Simulation summary

## pristine Ru(0001), band of the umbrella of CH3 bonded to three Ru (one mode per cell) at the reacting site after the step AlMe2(OiPr) → AlMe(OiPr)* + Me*, simulation cell of 1.0 nm²
rev-vdW-DF2 results
remark: such values missed their lab check in r2SCAN+rVV10; the product may have lower forms
harmonic vibrational frequency: 1162 1/cm

## low-cristobalite SiO₂(101) (single-silanol coverage: 4.9 nm⁻²), band of the rock of CH3 bonded to Si (the 3rd highest in wavenumber of 3 such; one mode per cell) at the reacting site before the step O-SiMe3* + MgCp2 → O-Mg(C5H5)* + Si(C5H5)Me3 (earlier: SiMe3(NMe2) binds at O-H and loses NMe2 as HNMe2), simulation cell of 1.6 nm²
rev-vdW-DF2 results
remark: such values missed their lab check in r2SCAN+rVV10; less sure, as it couples to atoms that were held
harmonic vibrational frequency: 659 1/cm

## MgO [Fm-3m], N on O's site next to N on O's site, charge +2, D2h symmetry, local vibrational mode: the highest of 2, mainly a stretch of N-N
RPBE at r2SCAN's lattice results
remark: its lab check passed, but had no case like this
harmonic frequency: 1260 1/cm

## H–Si(100)(2×1) with one Si–H bond per dimer atom, band of the skeletal bend at N bonded to two C and Mo (mixed with the skeletal bend at Mo bonded to three N and Si; Mo-N stretch of N bonded to two C and Mo; one mode per cell) at the reacting site after the step Si-H* + Mo(NtBu)2(NMe2)2 → Si-Mo(NtBu)2(NMe2)* + HNMe2, simulation cell of 1.2 nm²
PBEsol results
remark: the product may have lower forms; less sure, as it couples to atoms that were held
harmonic vibrational frequency: 315 1/cm

## Mo(110), with half a layer of O in threefold hollows (2×1), band of the in-plane vibration of H bonded to three Mo (the lower in wavenumber of 2 such; one mode per cell) at the reacting site after the step N2H4 → NHNH2* + H* (N2H4 dissociates at a bond to H), 1.1 nm² cell
PBEsol results
remark: such values missed their lab check in r2SCAN+rVV10; the product may have lower forms
harmonic vibrational frequency: 577 1/cm

## indium gallium zinc oxide (InGaZnO₄) [P2/m], complex of the O self-interstitial and Al replacing Ga, Ga and Zn ordered in rows, charge -2, C1 symmetry, further mode above the host's phonon bands: the 3rd highest of 4, largest on an O with 1 Ga, 2 Zn and 1 In as neighbours
r2SCAN results
remark: the structure may be metastable in r2SCAN
harmonic frequency: 746 1/cm

## OH-terminated amorphous HfO₂ (6.7 OH nm⁻²), band of the Hf-Cl stretch of Cl bonded to Hf (one mode per cell) at the reacting site after the step O-H* + O-HfCl3* → (O)2HfCl2* + HCl (earlier: HfCl4 binds at O-H and loses Cl as HCl), simulation cell of 1.2 nm²
r2SCAN+rVV10 results
remark: such values missed their lab check in r2SCAN+rVV10; one small patch, and a learned potential made the glass; the product may have lower forms; less sure, as it couples to atoms that were held
harmonic vibrational frequency: 314 1/cm
harmonic freq. (deuterated, H → D): 309 1/cm

## 4H-carborundum, complex of the C self-interstitial and Sc replacing Si, 4H polytype, charge 0, Cs symmetry, local vibrational mode: the only one, mainly a stretch of C-C
HSE06 at r2SCAN's lattice results
harmonic frequency: 1724 1/cm

## clean α-Al₂O₃(0001) surface, band of the C-H stretch of CH3 bonded to N (the higher in wavenumber of 2 such; 2 modes per cell) at the reacting site after the step SiMe2(NMe2)2 → SiMe2(NMe2)* + NMe2*, simulation cell of 1.4 nm²
PBEsol results
remark: such values missed their lab check in r2SCAN+rVV10; other bonds also changed, which the equation doesn't show; the product may have lower forms
mean harmonic wavenumber weighted by IR intensity: 2994 1/cm

## wurtzite gallium mononitride, complex of Be replacing Ga and As replacing N, charge +1, Cs symmetry, local vibrational mode: the highest of 7
HSE06 at r2SCAN's lattice results
remark: the structure may be metastable in r2SCAN; the structure changed as it relaxed; may lie within the host's longitudinal optical band
harmonic frequency: 790 1/cm

## β-Si3N4(0001) with 6.0 NH2 and 6.0 NH per nm², band of the N-H stretch of hydrogen-bonded NH bonded to two B and Si (one mode per cell) at the reacting site after the step N-H* + B2H6 → N-B2H5* + H2, 1.5 nm² cell
rev-vdW-DF2 results
remark: such values missed their lab check in r2SCAN+rVV10; the product may have lower forms
harmonic vibrational frequency: 3034 1/cm